Relaxed structures from a DFT study of the gas-phase protolysis Nb(CH3O)2Cl3 + CH3OH → Nb(CH3O)3Cl2 + HCl

They can include metastable forms and fragments. Learned potentials proposed many of the starting structures.

A free molecule (2 C, 3 Cl, 6 H, 1 Nb and 2 O atoms, singlet), relaxed in ωB97X-D3(BJ):
14
pbc="F F F"
Nb -0.471 0.44 -0.028
C -0.703 -1.016 2.782
H -0.533 -0.391 3.673
H 0.169 -1.67 2.617
H -1.604 -1.632 2.933
O -0.887 -0.191 1.663
C 1.14 0.608 -2.756
H 1.672 1.551 -2.957
H 0.59 0.299 -3.659
H 1.865 -0.175 -2.479
O 0.235 0.8 -1.703
Cl 1.257 -1.131 0.085
Cl -2.532 -0.082 -0.867
Cl -0.199 2.591 0.695

A free molecule (3 C, 2 Cl, 9 H, 1 Nb and 3 O atoms, singlet), relaxed in ωB97X-D3(BJ):
18
pbc="F F F"
Nb 0 -0.051 0.281
C -0.362 -1.615 2.948
H -0.256 -1.269 3.989
H 0.35 -2.436 2.761
H -1.391 -1.978 2.787
O -0.094 -0.551 2.073
C -0.274 -0.779 -2.747
H -1.308 -1.164 -2.731
H -0.133 -0.149 -3.639
H 0.432 -1.626 -2.784
O -0.038 -0.02 -1.59
C 0.735 2.809 -0.36
H 0.023 3.619 -0.143
H 0.633 2.494 -1.411
H 1.76 3.166 -0.176
O 0.468 1.719 0.512
Cl -2.287 -0.561 0.159
Cl 1.741 -1.606 0.069

The reactants' complex (3 C, 3 Cl, 10 H, 1 Nb and 3 O atoms, singlet), relaxed in ωB97X-D3(BJ):
20
pbc="F F F"
Nb 0.007 -0.179 0.472
C 1.483 2.373 -0.513
H 0.617 3.052 -0.437
H 2.373 2.855 -0.079
H 1.671 2.132 -1.571
O 1.201 1.196 0.2
C -0.145 -1.238 3.381
H 0.689 -1.897 3.665
H -1.034 -1.839 3.135
H -0.369 -0.544 4.204
O 0.24 -0.488 2.246
Cl -1.682 1.533 0.548
Cl -1.812 -1.715 0.36
Cl 1.432 -1.818 -0.404
C -0.68 -0.87 -2.76
H 0.309 -1.312 -2.917
H -1.036 -0.404 -3.69
H -1.381 -1.645 -2.417
O -0.531 0.148 -1.752
H -1.351 0.66 -1.672
